{"compound": "Ce2NpRb2S6", "space_group": "C2/m, #12", "method": "r²SCAN+rVV10", "minimum Np–S interatomic distance [Å]": 2.71, "minimum Ce–S interatomic distance [Å]": 2.84, "minimum Rb–S interatomic distance [Å]": 3.35}
{"compound": "Br7PoSb3", "space_group": "Cm, #8", "method": "r²SCAN+rVV10", "avg. Bader vol. (Sb) [Å3]": 22.6, "avg. Bader vol. (Po) [Å3]": 40.2, "avg. Bader vol. (Br) [Å3]": 38.0}